Calculations on silica (I4/m, #87) with DFT-r2SCAN yield a formation energy of -2.81 eV/atom. Measurements on SiO2 (amorphous) find a formation enthalpy of -903.49 kJ/mol (298.15 K).
Calculations on Ga7P6Sb (R3m, #160) with DFT-HSE06 yield a formation energy of -0.44 eV/atom.
With DFT-HSE06, we obtain for FeCoSn4 (I422, #97) (remark: doubtful) a formation energy of 0.04 eV/atom.
With DFT-r2SCAN, we obtain for V2Ni2PtPd (Pmm2, #25) a formation energy of -0.33 eV/atom.
With DFT-HSE06, we obtain for Cs4H4TeSSe2 (Cm, #8) a formation energy of -0.77 eV/atom.
With DFT-HSE06, we obtain for CaYTiPt2 (I-4m2, #119) a formation energy of -0.83 eV/atom.
With BLYP, we obtain for NbTiSi (P-62m) a formation energy of -0.52 eV/atom.
Calculations on BaNiLiGa (R3m) with DFT-PBEsol yield a formation energy of -0.23 eV/atom.
With DFT (LDA), we obtain for CaMgAgGa (F-43m, #216) a formation energy of -0.33 eV/atom.
With DFT-PBEsol, we obtain for BeAg2SnTe4 (I-42m, #121) a formation energy of -0.11 eV/atom.
Calculations on Zn2Si (Immm, #71) with DFT-r2SCAN yield a formation energy of 0.30 eV/atom.
Calculations on YSc3Al2N6 (P2/m, #10) with r²SCAN+SOC yield a formation energy of -1.69 eV/atom.
With SCAN, we obtain for Pt2CuAl (I4/mmm, #139) a formation energy of -0.88 eV/atom.
Calculations on NbCu2Pt (P4/mmm, #123) with TM yield a formation energy of 0.02 eV/atom.
With PET-OMat-S (machine-learned potential), we obtain for Ni2CuGa (P4/mmm, #123) a formation energy of -0.27 eV/atom.
Calculations on Sr2SeTe (P4/mmm, #123) with WC (remark: doubtful: it includes the strain energy of another functional's geometry) yield a formation energy of -1.89 eV/atom.